With r2SCAN+rVV10, we obtain for C₁₃H₁₂O₃ (P2₁) an a-axis hole mass mh,a of 1.2 m_0, a hole effective mass along [010] of 15 m_0 and a hole effective mass perpendicular to the ab plane of 50 m_0.
With r2SCAN meta-GGA, we obtain for SrHfO₃ (P4/mbm) a hole effective mass in the ab plane of 2.9 m_0 and a c-axis hole effective mass of 1.0 m_0.
Calculations on ScCrPoO₆ (P3̄1c) with r2SCAN meta-GGA yield a hole effective mass in the ab plane of 2.0 m_0 and a c-axis hole effective mass of 5.9 m_0.
Calculations on La₃Hf₂O₄N₃ (Imm2) with r2SCAN meta-GGA yield an a-axis hole mass mh,a of 0.40 m_0, a c-axis hole effective mass of 3.4 m_0 and a hole effective mass along [010] of 4.7 m_0.
Calculations on Nd3Si2O8Cl (Pnma) with r2SCAN meta-GGA yield an a-axis hole mass mh,a of 1.5 m_0 and a c-axis hole effective mass of 3.7 m_0.
Calculations on RbInSnAs2 (C2/m) with r2SCAN+rVV10 yield a hole effective mass along [010] of 0.091 m_0, an effective hole mass along a direction 4° from the a axis of 0.43 m_0 and a hole effective mass at 4° from the c* axis of 10 m_0.
With r2SCAN+rVV10, we obtain for K₂BaBr₆ (P1̄) an effective hole mass along a direction 3° from the a axis of 1.6 m_0, a hole effective mass at 17° from [011] of 14 m_0 and a hole effective mass at 7° from [011̄] of 42 m_0.
With r2SCAN+rVV10, we obtain for Sr₆SbAs₂P (P2₁/c) a hole effective mass along [010] of 2.4 m_0, a hole effective mass at 13 degrees from the direction perpendicular to the bc plane of 3.1 m_0 and a hole effective mass at 13 degrees from the crystallographic c direction of 3.3 m_0.
With r2SCAN+U, we obtain for CdGaWO5 (C2/c) a hole effective mass at 2 degrees from the crystallographic c direction of 0.93 m_0, a hole effective mass along [010] of 2.6 m_0 and a hole effective mass at 2 degrees from the direction perpendicular to the bc plane of 6.8 m_0.
With r2SCAN meta-GGA, we obtain for Na2Cu2Zr3S8 (C2/m) a hole effective mass along [010] of 0.31 m_0 and a hole effective mass at 8° from the c* axis of 0.96 m_0.
Calculations on Rb₂Cd₂TeO₆ (C2/m) with r2SCAN meta-GGA yield a hole effective mass along [010] of 3.8 m_0, an effective hole mass along a direction 4° from the a axis of 7.4 m_0 and a hole effective mass at 4° from the c* axis of 36 m_0.
With r2SCAN meta-GGA, we obtain for Cd₂RhNpO₈ (Cmmm) an a-axis hole mass mh,a of 1.4 m_0, a hole effective mass along [010] of 1.7 m_0 and a c-axis hole effective mass of 2.2 m_0.
Calculations on BiCu₃Se₃ (R3̄) with r2SCAN meta-GGA yield a hole effective mass in the ab plane of 0.72 m_0 and a c-axis hole effective mass of 2.2 m_0.
Calculations on Gd₇RuI₁₂ (R3̄) with r2SCAN+rVV10 yield a hole effective mass in the ab plane of 9.4 m_0 and a c-axis hole effective mass of 11 m_0.
Calculations on SnSb2Te4 (R-3m) with r2SCAN+rVV10 yield a hole effective mass in the ab plane of 0.093 m_0 and a c-axis hole effective mass of 0.30 m_0.
With r2SCAN+rVV10, we obtain for C₇H₁₂O₁₀PbS (P1̄) an effective hole mass along a direction 6° from the a axis of 3.2 m_0 and a hole effective mass at 19 degrees from the crystallographic c direction of 13 m_0.